DFT results

When perovskite F3KV [Pm-3m] is calculated with r2SCAN+U, the theoretical density is 3.45 g cm⁻³ and the decomposition energy (negative if stable) is -22 meV atom⁻¹.

When Cr4GdNaS8 [Pmn21] is calculated with DFT (r2SCAN) (remark: the magnetic order is undecided), the net magnetization is 0.36 Bohr magnetons per atom.

When Y3InN4 [R-3m] is calculated with DFT (r2SCAN), the theoretical density is 6.43 g cm⁻³, the decomposition energy (negative if stable) is 41 meV atom⁻¹ and the crystal binding energy relative to isolated atoms is 5.69 eV/atom.

We ran r2SCAN+rVV10 on Li2MnS9Sn2Ta4 [R3m] and found that its net magnetization is 0.00 Bohr magnetons per atom.